{"compound": "O vacancy with added NH near the interface of amorphous Al2O3 on amorphous InGaZnO4", "system": "a-Al2O3 side of interface 1, d = 2.0 Å", "method": "r²SCAN", "remark": "one site in one model; one charge is only metastable; the glass itself may hold the carrier; the same calculation in HSE06 missed its lab check", "defect level (+1/0) above EV of a-InGaZnO4 [eV]": 0.27}
{"compound": "an O vacancy with added N near the interface of amorphous SiO2 on amorphous InGaZnO4 (model 2)", "system": "2.3 Å into the amorphous InGaZnO4 from interface 1", "method": "r²SCAN", "remark": "one site in one model; a metastable level in HSE06; the glass itself may hold the carrier; includes a wider rearrangement of the stack; the same calculation in HSE06 missed its lab check", "defect level (+1/0) above EV of a-InGaZnO4 [eV]": 1.27}